{"formula": "step NH3* + O* → NH2* + OH* on Ru(0001) with a preadsorbed O coverage of 7.9 nm⁻²", "case": "1.02 nm² cell", "xc": "harmonic transition-state theory on RPBE//rev-vdW-DF2", "remark": "a lower minimum lies just before the saddle; no saddle was found on the path", "common logarithm of the rate constant of the forward reaction in s⁻¹ per site, at 200 °C and unit coverages": 2.6, "common logarithm of the rate constant of the forward reaction in s⁻¹ per site, at 300 °C and unit coverages": 4.8, "common logarithm of the rate constant of the forward reaction in s⁻¹ per site, at 400 °C and unit coverages": 6.3}